Computed values

C15 LaOs<sub>2</sub> was studied in WC, where its electronic density of states near the Fermi level (within about 0.2 eV) equals 1.283 states/eV per atom.
Mo<sub>2</sub>Ti (Fd-3m, No. 227) (on the lattice of ZrMo2) was studied in AM05, where its electronic density of states near the Fermi level (within about 0.2 eV) equals 0.609 states/eV per atom.
Within DFT-r2SCAN, Al<sub>2</sub>CuHf<sub>2</sub>Ni<sub>3</sub> (P3m1, No. 156) (at 9 GPa) is found to have an electronic density of states near the Fermi level (within about 0.2 eV) of 0.364 states/eV per atom.
Within DFT-PBEsol, Ti4TaCrSi4 (P3m1) is found to have an electronic density of states near the Fermi level (within about 0.2 eV) of 0.798 states/eV per atom, a DOS spin polarization near E<sub>F</sub> of 3.96 % and a maximum local spin moment of 0.458 Bohr magnetons.
Within DFT (LDA), Ta4InGa (C2/m) (+2% biaxial strain in the (001) plane) is found to have an electronic density of states near the Fermi level (within about 0.2 eV) of 0.829 states/eV per atom.
Within rev-vdW-DF2, TiSe2 (P63mc) (-0.8% biaxial strain in the (0001) plane) is found to have an electronic density of states near the Fermi level (within about 0.2 eV) of 0.348 states/eV per atom, a strain energy of 1.032 meV atom⁻¹ and a mean in-plane stress σ<sub>∥</sub> (positive = tensile) of -0.901 GPa.
Within r2SCAN+rVV10, As<sub>3</sub>In<sub>4</sub>N (P3m1, No. 156) (+1% uniaxial strain along [0001]) is found to have an electronic density of states near the Fermi level (within about 0.2 eV) of 0.082 states/eV per atom, a strain energy of 0.845 meV atom⁻¹ and an applied uniaxial stress (σ > 0 for tension) of 1.111 GPa.
NbMn2Te6 (C2/m) (+1.6% biaxial strain in the (010) plane) was studied in rVV10, where its electronic density of states near the Fermi level (within about 0.2 eV) equals 0.503 states/eV per atom, its DOS spin polarization near E<sub>F</sub> equals -37.04 %, its maximum local spin moment equals 2.669 Bohr magnetons, its strain energy equals 2.640 meV atom⁻¹ and its mean in-plane stress σ<sub>∥</sub> (positive = tensile) equals 0.911 GPa.
GaSe (I4/mmm, No. 139) was studied in PBEsol+D3(BJ), where its electronic density of states near the Fermi level (within about 0.2 eV) equals 0.221 states/eV per atom and its Fermi velocity averaged over the Fermi surface equals 4.897 10⁵ m/s.
Within DFT-r2SCAN, Ta2MoOs (Fm-3m) is found to have an electronic density of states near the Fermi level (within about 0.2 eV) of 0.230 states/eV per atom and a Fermi velocity averaged over the Fermi surface of 5.279 10⁵ m/s.
Within DFT-PBEsol, Co<sub>4</sub>Si<sub>3</sub>Zn (R3, No. 146) is found to have an electronic density of states near the Fermi level (within about 0.2 eV) of 0.665 states/eV per atom, a DOS spin polarization near E<sub>F</sub> of -18.77 % and a maximum local spin moment of 0.441 Bohr magnetons.
AlCa<sub>3</sub>NSb<sub>2</sub> (Immm, No. 71) was studied in revTPSS, where its electronic density of states near the Fermi level (within about 0.2 eV) equals 0.127 states/eV per atom.
B<sub>2</sub>GeMn<sub>2</sub> (Cmmm, No. 65) was studied in DFT-PBEsol, where its electronic density of states near the Fermi level (within about 0.2 eV) equals 0.639 states/eV per atom, its DOS spin polarization near E<sub>F</sub> equals 32.92 % and its maximum local spin moment equals 0.705 Bohr magnetons.
BaPb (P63/mmc) was studied in SCAN (remark: doubtful), where its electronic density of states near the Fermi level (within about 0.2 eV) equals 1.046 states/eV per atom and its Fermi velocity averaged over the Fermi surface equals 4.316 10⁵ m/s.
As measured, Mn3Si (Heusler type, Fm-3m) has an ordered moment of 0.2 μB (for Mn, Mn II site, approximate). Within DFT-PBEsol, Mn<sub>3</sub>Si (Pm-3n, No. 223) is found to have an electronic density of states near the Fermi level (within about 0.2 eV) of 1.392 states/eV per atom, a DOS spin polarization near E<sub>F</sub> of 36.07 % and a maximum local spin moment of 0.540 Bohr magnetons.
Within DFT-PBEsol, Co<sub>2</sub>GaIr<sub>2</sub>MgTi<sub>2</sub> (P-4m2, No. 115) is found to have an electronic density of states near the Fermi level (within about 0.2 eV) of 0.388 states/eV per atom, a DOS spin polarization near E<sub>F</sub> of 77.98 %, a shear modulus (VRH average) of 67.08 GPa, a Hill-averaged Young's modulus of 181.2 GPa, a stiffness matrix element C11 of 325.2 GPa and a stiffness matrix element C12 of 100.9 GPa.
Mo<sub>8</sub>Nb (I4/mmm, No. 139) was studied in r2SCAN+SOC, where its electronic density of states near the Fermi level (within about 0.2 eV) equals 0.525 states/eV per atom.
Co<sub>2</sub>MoSi<sub>3</sub>Ti<sub>3</sub> (Amm2, No. 38) was studied in DFT (LDA), where its electronic density of states near the Fermi level (within about 0.2 eV) equals 0.588 states/eV per atom.
NbV4Pd5 (P4/mmm) was studied in DFT-r2SCAN, where its electronic density of states near the Fermi level (within about 0.2 eV) equals 0.917 states/eV per atom.
Within DFT-r2SCAN, Ag<sub>4</sub>Ba<sub>2</sub>CuGe<sub>3</sub> (P-4m2, No. 115) (+1% biaxial strain in the (001) plane) (remark: doubtful) is found to have an electronic density of states near the Fermi level (within about 0.2 eV) of 0.396 states/eV per atom.
PdPt4Ni3 (I4/mmm) (+1.5% biaxial strain in the (110) plane, other dimensions held) was studied in DFT-r2SCAN, where its electronic density of states near the Fermi level (within about 0.2 eV) equals 0.887 states/eV per atom, its DOS spin polarization near E<sub>F</sub> equals -57.59 %, its maximum local spin moment equals 1.052 Bohr magnetons, its strain energy equals 9.678 meV atom⁻¹ and its mean in-plane stress σ<sub>∥</sub> (positive = tensile) equals 7.144 GPa.
FeNbTa<sub>2</sub>Zr<sub>2</sub> (C2/m, No. 12) was studied in DFT-PBEsol (remark: doubtful: the average over energy may be far from the value at the Fermi level itself, and can even change the other way), where its electronic density of states near the Fermi level (within about 0.2 eV) equals 0.859 states/eV per atom.
Within DFT-r2SCAN, AgMo<sub>3</sub> (Pm-3n, No. 223) (on the lattice of Mo3Ir) is found to have an electronic density of states near the Fermi level (within about 0.2 eV) of 0.726 states/eV per atom.
Within DFT (LDA), HfZrTa2NbC5 (Imm2) is found to have an electronic density of states near the Fermi level (within about 0.2 eV) of 0.322 states/eV per atom.
ordered Ti<sub>0.5</sub>Zr<sub>1.5</sub>Si<sub>0.5</sub>Ge<sub>0.5</sub> (P-6m2, No. 187) was studied in DFT-r2SCAN, where its electronic density of states near the Fermi level (within about 0.2 eV) equals 0.261 states/eV per atom.
Mo2Ag3Co3 (Amm2) (+3% uniaxial strain along [010], other dimensions held) was studied in DFT-PBEsol, where its electronic density of states near the Fermi level (within about 0.2 eV) equals 1.087 states/eV per atom, its DOS spin polarization near E<sub>F</sub> equals -1.41 %, its maximum local spin moment equals 0.792 Bohr magnetons, its strain energy equals 8.955 meV atom⁻¹ and its applied uniaxial stress (σ > 0 for tension) equals 6.389 GPa.
Within DFT-HSE06, GeLi<sub>3</sub> (Fm-3m, No. 225) is found to have an electronic density of states near the Fermi level (within about 0.2 eV) of 0.288 states/eV per atom and a Fermi velocity averaged over the Fermi surface of 8.772 10⁵ m/s.
Within vdW-DF-cx, SSe<sub>3</sub>Te<sub>2</sub>Zr<sub>3</sub> (P3m1, No. 156) (-1.2% biaxial strain in the (0001) plane) is found to have an electronic density of states near the Fermi level (within about 0.2 eV) of 0.264 states/eV per atom, a strain energy of 2.792 meV atom⁻¹ and a mean in-plane stress σ<sub>∥</sub> (positive = tensile) of -1.325 GPa.
HgSeSnTe (P4/mmm, No. 123) was studied in DFT (LDA), where its electronic density of states near the Fermi level (within about 0.2 eV) equals 0.385 states/eV per atom and its Fermi velocity averaged over the Fermi surface equals 6.502 10⁵ m/s.
CFeGaLu<sub>2</sub> (P4/mmm, No. 123) was studied in r2SCAN+rVV10, where its electronic density of states near the Fermi level (within about 0.2 eV) equals 0.568 states/eV per atom.
Al<sub>5</sub>Co (P4/mmm, No. 123) (on the lattice of AgAl5) was studied in DFT (LDA), where its electronic density of states near the Fermi level (within about 0.2 eV) equals 0.482 states/eV per atom.
Within DFT-PBEsol, AgFeGa<sub>2</sub>Rh<sub>4</sub> (P4/mmm, No. 123) is found to have an electronic density of states near the Fermi level (within about 0.2 eV) of 0.503 states/eV per atom, a DOS spin polarization near E<sub>F</sub> of -9.20 %, a maximum local spin moment of 3.147 Bohr magnetons, a magnetocrystalline anisotropy energy E<sub>MCA</sub> (positive favors an easy axis) of -0.073 meV atom⁻¹, a magnetocrystalline anisotropy energy per unit volume (positive values favor an easy axis) of -0.850 MJ/m³ and a M<sub>orb</sub> for the most magnetic atomic species of 0.065 Bohr magnetons.